Simulation summary

| Formula | Functional | Remark | ΔE_rxn (species adsorbed separately) [eV] |
|---|---|---|---|
| reaction Ti(CH3)2Cp2* + H* → Ti(CH3)Cp2* + CH4* on Si-terminated TiSi(210) (axes b < c < a) | r2SCAN+rVV10//rev-vdW-DF2 | this method puts whole depositions too far uphill | -0.93 |